Simulation summary

According to r²SCAN, W_Si substitutional defect at the coincidence-site interface of tetragonal-phase WSi2(110) and Ta-terminated WC-structured TaN(0001) (one antisite atom per 0.71 nm², 4:9 coincidence of surface cells, 0.2° rotation, TaN strained by 3.1% and 2.3%) (remark: this method missed its lab check; an idealized interface, with no sites tried inside the TaN; the host has moments that may be an artifact; the conductor would break within itself first) has an antisite-induced change in W_sep per atom, Rice–Wang thermodynamic model, antisite on the TaN fracture surface (negative if embrittling) of 1.80 eV and a work-of-separation change per unit area with the antisite atom on the TaN fracture surface of 0.41 J m-2.